Computed values

r2SCAN gives hexagonal Ta4SnC2As (P-6m2, no. 187) a hyperbolic bandwidth of 0.00 eV and an average imaginary part of the interband relative permittivity (800–2500 nm) of 38.